Q: What does transition-state theory on rev-vdW-DF2//r²SCAN+rVV10 give for the reaction GeCl2(g) + Cl* → GeCl3* (insertion in a surface bond) at a surface Si atom on Si(111) with chlorine termination (lateral cell size 1.15 nm²) (remark: not checked against measurements)?
A: The log10 of the reaction rate per free site (s⁻¹) from the gas phase at 1 Torr and 400 °C is -8.5, the log10 of the reaction rate per free site (s⁻¹) from the gas phase at 1 Torr and 600 °C is -6.4, the log10 of the reaction rate per free site (s⁻¹) from the gas phase at 1 Torr and 800 °C is -5.0, the log10 of the reaction rate per free site (s⁻¹) from the gas phase at 1 Torr and 1000 °C is -4.0, the log10 k for the surface reaction of the adsorbed reactant (k in s⁻¹, 400 °C) is 0.4 and the log10 k for the surface reaction of the adsorbed reactant (k in s⁻¹, 600 °C) is 2.8.

Q: What does transition-state theory on HSE06-D3(BJ)//r²SCAN+rVV10 give for the etch step (*O)SiF3 + H2O(g) → *OH + SiF3(OH)(g) (H2O breaking the last Si-O back bond; once the site has reacted with 2 HF) on amorphous SiO2 (4.1 OH/nm²) (site with one Si atom initially bonded to three F (1.56, 1.57, 1.57 Å) and one O (1.60 Å), 1.45 nm² surface cell) (remark: r2SCAN+rVV10 missed its lab check on barriers; one patch of a glass that a learned potential made; one site of one small amorphous model; the surface is metastable, as it has a lower form)?
A: The log10 of the reaction rate per free site (s⁻¹) from the gas at 1 Torr and 25 °C is -9.5, the log10 of the reaction rate per free site (s⁻¹) from the gas at 1 Torr and 250 °C is -5.0, the log10 of the reaction rate per free site (s⁻¹) from the gas at 1 Torr and 600 °C is -2.5, the log10 k (k in s⁻¹) at 25 °C, starting from the adsorbed state is -4.6, the log10 k (k in s⁻¹) at 250 °C, starting from the adsorbed state is 2.8 and the log10 k (k in s⁻¹) at 600 °C, starting from the adsorbed state is 6.8.